First-principles data

- LiBe₂AlS₄ (space group Pc, #7), temperature: 500: Boltzmann equation in r2SCAN r2SCAN BTE lattice thermal conductivity at 500 K, averaged over x, y and z 14.05 W/m·K, worst-direction phonon thermal conductivity kph at 500 K (Boltzmann transport, r2SCAN) 12.57 W/m·K, lattice thermal conductivity anisotropy ratio κ_max/κ_min at 500 K (BTE, r2SCAN) 1.23, average phonon broadening relative to mode frequency at 500 K from the BTE with the r2SCAN functional 1.43 %, r2SCAN BTE coherent share of κ_lat at 500 K 1.65 %